The etch step (*O)3Si(OH) + HCl(g) → (*O)3SiCl + H2O(g) (HCl replacing OH) on amorphous SiO2 terminated with free OH groups at 1.4 per nm² (Si center with Si-O distances of 1.62, 1.64, 1.64 and 1.66 Å before reaction, 1.62 Å bond cleaved, 1.45 nm² simulation cell) was studied in RPBE//r2SCAN+rVV10 (remark: not checked against measurements; one patch of a glass that a learned potential made; one site of one small amorphous model; the surface is metastable, as it has a lower form), where its adsorption energy before reaction (negative if bound) equals 0.14 eV.